- NiCoCr4S8 [F-43m, cubic]: DFT-r2SCAN bulk over shear modulus 2.22, longitudinal sound speed 6.02 km/s, transverse sound speed 3.19 km/s, mean sound speed 3.57 km/s, Debye temperature 411 K, minimum lattice thermal conductivity 1.0 W/(m K)
- Mg3Pd3Al [R-3m]: DFT-r2SCAN field gradient Vzz (Mg) 2.42 ×10²¹ V/m², field gradient's asymmetry (Mg) 0.12, quadrupole coupling size (Mg) 11.6 MHz, highest NQR line (Mg) 3.48 MHz, field gradient Vzz (Pd) 8.46 ×10²¹ V/m², field gradient's asymmetry (Pd) 0.16
- C11H8Cl2N2OZn [C2/c]: r2SCAN+rVV10 electron mass (at 21° from the normal to the ab plane) 3.7 m_e, electron mass (at 17° from [10−1]) 8.9 m_e, electron mass (along b) 9.1 m_e
- Sr2NiZn6Ga [R-3m, rhombohedral]: DFT-r2SCAN field gradient Vzz (Ga) 1.77 ×10²¹ V/m², field gradient's asymmetry (Ga) 0.00, quadrupole coupling size (Ga) 7.34 MHz, highest NQR line (Ga) 3.67 MHz
- CsCaICl2 [P4/mmm]: r2SCAN+rVV10 mean electron effective mass 0.72 electron masses
- Sr2ZnGeN [P21/m]: DFT-r2SCAN magnetisation 0.023 T, spin polarisation at Fermi level -55 %
- Hf2TiRu3 [P4/mmm, tetragonal]: DFT-r2SCAN states at Fermi level with spin-orbit coupling 0.20 per eV per atom, cohesive energy with spin-orbit coupling 6.67 eV/atom
- La3CoGa3Sn2 [P-62m, hexagonal]: DFT-r2SCAN states at the Fermi level per eV per atom of its element (La 5d) 0.53, states at the Fermi level per eV per atom of its element (La 4f) 0.044, states at the Fermi level per eV per atom of its element (Co 3d) 0.57, states at the Fermi level per eV per atom of its element (Ga 4s) 0.038, states at the Fermi level per eV per atom of its element (Ga 4p) 0.19, states at the Fermi level per eV per atom of its element (Sn 5s) 0.011
- Sc4TaCo5 [P4/mmm]: DFT-r2SCAN shear modulus 71.1 GPa, Young's modulus 177 GPa, Poisson ratio 0.25, density 7.09 g/cm³, hydrostatic bulk modulus 117 GPa, universal anisotropy index 0.02
- Li2AuIn [F-43m, cubic]: DFT-r2SCAN states at Fermi level with spin-orbit coupling 0.29 per eV per atom
- SrCaSn2O6 [Pmc21, orthorhombic]: r2SCAN shifted to the HSE06 gap onset of direct absorption at 1 per μm 4.22 eV, computed onset above band gap 0.40 eV, onset of direct absorption at 10 per μm 4.65 eV, direct absorption at 589 nm 0.00 per μm, efficiency of an ideal solar cell 0.5 μm thick by direct absorption 0.0 %
- Cs2LiGa3F12 [R-3m]: r2SCAN shifted to the HSE06 gap refractive index at 589 nm (across c) 1.46, refractive index at 589 nm (along c) 1.48
- FeMoO4F [P4/nmm, tetragonal]: r2SCAN+U elastic constant (C11) 218 GPa, elastic constant (C12) 68.2 GPa, elastic constant (C13) 54.4 GPa, elastic constant (C33) 139 GPa, elastic constant (C44) 33.9 GPa, elastic constant (C66) 42.1 GPa
- NaLi6TaO6 [R-3m, rhombohedral]: r2SCAN shifted to the HSE06 gap refractive index at long wavelengths 1.78, electronic permittivity 3.16, refractive index at 589 nm 1.81, birefringence at long wavelengths 0.036, birefringence at 589 nm 0.039, Abbe number 38
- Ag3V4S8 [Cm, monoclinic]: DFT-r2SCAN elastic constant (C11) 130 GPa, elastic constant (C12) 42.0 GPa, elastic constant (C13) 45.4 GPa, elastic constant (C22) 128 GPa, elastic constant (C23) 43.6 GPa, elastic constant (C33) 129 GPa
- La2MgN2Cl2 [I4/mmm, tetragonal]: DFT-r2SCAN hole mass (in the ab plane) 0.67 m_e
- Zr3CoSi3 [C2/m, monoclinic]: DFT-r2SCAN elastic constant (C44) 128 GPa, elastic constant (C55) 97.7 GPa, elastic constant (C66) 107 GPa, elastic constant (C15) -4.3 GPa, elastic constant (C25) 5.0 GPa, elastic constant (C35) 5.8 GPa
- Sr3CeS7 [Imm2, orthorhombic]: r2SCAN+rVV10 formation energy -1.92 eV per atom
- Ni3Sn5Sb [P2/m]: DFT-r2SCAN states at the Fermi level per eV per atom of its element (Ni 3d) 0.27, states at the Fermi level per eV per atom of its element (Sn 5s) 0.055, states at the Fermi level per eV per atom of its element (Sn 5p) 0.40, states at the Fermi level per eV per atom of its element (Sb 5s) 0.045, states at the Fermi level per eV per atom of its element (Sb 5p) 0.40
- MgRh2Se4 [Fd-3m, cubic]: DFT-r2SCAN gap slope with pressure 10.2 meV/GPa, computed gap slope with log volume -0.91 eV, computed least direct gap slope with log volume -0.62 eV, hydrostatic bulk modulus 88.6 GPa
- HfRuRhGa [F-43m, cubic]: DFT-r2SCAN computed band gap 0.00 eV
- YVPt2Sn2 [Pmn21]: r2SCAN shifted to the HSE06 gap refractive index at long wavelengths 4.55, electronic permittivity 20.7, refractive index at 589 nm 4.69, birefringence at long wavelengths 0.057, birefringence at 589 nm 0.538, onset of direct absorption at 1 per μm 1.27 eV
- Ba2TiS4 [P21/c]: r2SCAN+rVV10 distance to the next valence band 0.00 eV
- Ta3MoFe2 [P4/mmm, tetragonal]: DFT-r2SCAN interband ε2 (0.5 eV) 85, interband ε2 (0.75 eV) 56, interband ε2 (1 eV) 36, interband ε2 (1.25 eV) 32, interband ε2 (1.5 eV) 34, interband ε2 (2 eV) 33